Simulation summary

G0W0@ωB97X-D3(BJ)//ωB97X-D3(BJ) gives gaseous SnCl2(OH)2 (name: dichlorodihydroxotin) (remark: not checked against measurements) a binding energy of occupied level 2, counted from the highest, with levels of like energy grouped of 12.4 eV, a binding energy of occupied level 3, counted from the highest, with levels of like energy grouped of 12.7 eV, a binding energy of occupied level 4, counted from the highest, with levels of like energy grouped of 13.4 eV, a binding energy of occupied level 5, counted from the highest, with levels of like energy grouped of 13.7 eV, a binding energy of occupied level 6, counted from the highest, with levels of like energy grouped of 14.3 eV and a binding energy of occupied level 7, counted from the highest, with levels of like energy grouped of 16.0 eV. G0W0@ωB97X-D3(BJ)//ωB97X-D3(BJ) gives gaseous GaHF2 (name: difluorohydridogallium) (remark: not checked against measurements) a binding energy of occupied level 2, counted from the highest, with levels of like energy grouped of 14.4 eV, a binding energy of occupied level 3, counted from the highest, with levels of like energy grouped of 15.0 eV, a binding energy of occupied level 4, counted from the highest, with levels of like energy grouped of 15.3 eV, a binding energy of occupied level 5, counted from the highest, with levels of like energy grouped of 15.4 eV, a binding energy of occupied level 6, counted from the highest, with levels of like energy grouped of 17.5 eV and a binding energy of occupied level 7, counted from the highest, with levels of like energy grouped of 28.2 eV. G0W0@ωB97X-D3(BJ)//ωB97X-D3(BJ) predicts that gaseous Ga(MeCp)Me2 (name: dimethyl(methylcyclopentadienyl)gallium) (remark: not checked against measurements) has a binding energy of occupied level 2, counted from the highest, with levels of like energy grouped of 8.4 eV, a binding energy of occupied level 3, counted from the highest, with levels of like energy grouped of 9.9 eV, a binding energy of occupied level 4, counted from the highest, with levels of like energy grouped of 11.4 eV, a binding energy of occupied level 5, counted from the highest, with levels of like energy grouped of 12.3 eV, a binding energy of occupied level 6, counted from the highest, with levels of like energy grouped of 12.5 eV and a binding energy of occupied level 7, counted from the highest, with levels of like energy grouped of 13.2 eV. G0W0@ωB97X-D3(BJ)//ωB97X-D3(BJ) predicts that gaseous In(NH2)(NHtBu)2 (name: amidobis(tert-butylamido)indium) (remark: not checked against measurements) has a binding energy of occupied level 2, counted from the highest, with levels of like energy grouped of 8.5 eV, a binding energy of occupied level 3, counted from the highest, with levels of like energy grouped of 9.4 eV, a binding energy of occupied level 4, counted from the highest, with levels of like energy grouped of 10.7 eV, a binding energy of occupied level 5, counted from the highest, with levels of like energy grouped of 11.1 eV, a binding energy of occupied level 6, counted from the highest, with levels of like energy grouped of 11.9 eV and a binding energy of occupied level 7, counted from the highest, with levels of like energy grouped of 12.1 eV. G0W0@ωB97X-D3(BJ)//ωB97X-D3(BJ) gives gaseous AlMe2(SMe) (name: (methanethiolato)dimethylaluminium) (remark: not checked against measurements) a binding energy of occupied level 2, counted from the highest, with levels of like energy grouped of 10.0 eV, a binding energy of occupied level 3, counted from the highest, with levels of like energy grouped of 10.4 eV, a binding energy of occupied level 4, counted from the highest, with levels of like energy grouped of 12.2 eV, a binding energy of occupied level 5, counted from the highest, with levels of like energy grouped of 13.4 eV, a binding energy of occupied level 6, counted from the highest, with levels of like energy grouped of 13.9 eV and a binding energy of occupied level 7, counted from the highest, with levels of like energy grouped of 15.0 eV. G0W0@ωB97X-D3(BJ)//ωB97X-D3(BJ) gives gaseous InMe2(OSiH3) (name: dimethyl(siloxo)indium) (remark: not checked against measurements) a binding energy of occupied level 2, counted from the highest, with levels of like energy grouped of 10.5 eV, a binding energy of occupied level 3, counted from the highest, with levels of like energy grouped of 10.6 eV, a binding energy of occupied level 4, counted from the highest, with levels of like energy grouped of 11.8 eV, a binding energy of occupied level 5, counted from the highest, with levels of like energy grouped of 12.7 eV, a binding energy of occupied level 6, counted from the highest, with levels of like energy grouped of 12.7 eV and a binding energy of occupied level 7, counted from the highest, with levels of like energy grouped of 14.2 eV. G0W0@ωB97X-D3(BJ)//ωB97X-D3(BJ) gives gaseous [MgF2]2 (name: magnesium difluoride dimer) (remark: not checked against measurements) a binding energy of occupied level 2, counted from the highest, with levels of like energy grouped of 14.2 eV, a binding energy of occupied level 3, counted from the highest, with levels of like energy grouped of 15.9 eV, a binding energy of occupied level 4, counted from the highest, with levels of like energy grouped of 16.6 eV, a binding energy of occupied level 5, counted from the highest, with levels of like energy grouped of 17.0 eV, a binding energy of occupied level 6, counted from the highest, with levels of like energy grouped of 17.5 eV and a binding energy of occupied level 7, counted from the highest, with levels of like energy grouped of 34.5 eV. G0W0@ωB97X-D3(BJ)//ωB97X-D3(BJ) gives gaseous BiI3 (name: bismuth triiodide) (remark: not checked against measurements) a binding energy of occupied level 2, counted from the highest, with levels of like energy grouped of 10.2 eV, a binding energy of occupied level 3, counted from the highest, with levels of like energy grouped of 11.3 eV, a binding energy of occupied level 4, counted from the highest, with levels of like energy grouped of 11.9 eV, a binding energy of occupied level 5, counted from the highest, with levels of like energy grouped of 18.2 eV, a binding energy of occupied level 6, counted from the highest, with levels of like energy grouped of 21.0 eV and a binding energy of occupied level 7, counted from the highest, with levels of like energy grouped of 22.5 eV. G0W0@ωB97X-D3(BJ)//ωB97X-D3(BJ) gives gaseous AlMe2(iPr-amd) (name: (N,N'-diisopropylacetamidinato)dimethylaluminium) (remark: not checked against measurements) a binding energy of occupied level 2, counted from the highest, with levels of like energy grouped of 9.1 eV, a binding energy of occupied level 3, counted from the highest, with levels of like energy grouped of 9.8 eV, a binding energy of occupied level 4, counted from the highest, with levels of like energy grouped of 11.1 eV, a binding energy of occupied level 5, counted from the highest, with levels of like energy grouped of 11.6 eV, a binding energy of occupied level 6, counted from the highest, with levels of like energy grouped of 12.2 eV and a binding energy of occupied level 7, counted from the highest, with levels of like energy grouped of 12.4 eV. G0W0@ωB97X-D3(BJ)//ωB97X-D3(BJ) gives gaseous InMe2(SiMe3) (name: dimethyl(trimethylsilyl)indium) (remark: not checked against measurements) a binding energy of occupied level 2, counted from the highest, with levels of like energy grouped of 9.0 eV, a binding energy of occupied level 3, counted from the highest, with levels of like energy grouped of 10.8 eV, a binding energy of occupied level 4, counted from the highest, with levels of like energy grouped of 12.4 eV, a binding energy of occupied level 5, counted from the highest, with levels of like energy grouped of 13.4 eV, a binding energy of occupied level 6, counted from the highest, with levels of like energy grouped of 13.8 eV and a binding energy of occupied level 7, counted from the highest, with levels of like energy grouped of 14.3 eV. G0W0@ωB97X-D3(BJ)//ωB97X-D3(BJ) gives gaseous InMe2(acac) (name: (acetylacetonato)dimethylindium) (remark: not checked against measurements) a binding energy of occupied level 2, counted from the highest, with levels of like energy grouped of 9.5 eV, a binding energy of occupied level 3, counted from the highest, with levels of like energy grouped of 9.9 eV, a binding energy of occupied level 4, counted from the highest, with levels of like energy grouped of 10.3 eV, a binding energy of occupied level 5, counted from the highest, with levels of like energy grouped of 11.9 eV, a binding energy of occupied level 6, counted from the highest, with levels of like energy grouped of 12.4 eV and a binding energy of occupied level 7, counted from the highest, with levels of like energy grouped of 13.1 eV. G0W0@ωB97X-D3(BJ)//ωB97X-D3(BJ) predicts that gaseous AlMe(OH)2 (name: dihydroxo(methyl)aluminium) (remark: not checked against measurements) has a binding energy of occupied level 2, counted from the highest, with levels of like energy grouped of 11.8 eV, a binding energy of occupied level 3, counted from the highest, with levels of like energy grouped of 12.4 eV, a binding energy of occupied level 4, counted from the highest, with levels of like energy grouped of 12.6 eV, a binding energy of occupied level 5, counted from the highest, with levels of like energy grouped of 13.1 eV, a binding energy of occupied level 6, counted from the highest, with levels of like energy grouped of 14.2 eV and a binding energy of occupied level 7, counted from the highest, with levels of like energy grouped of 16.9 eV.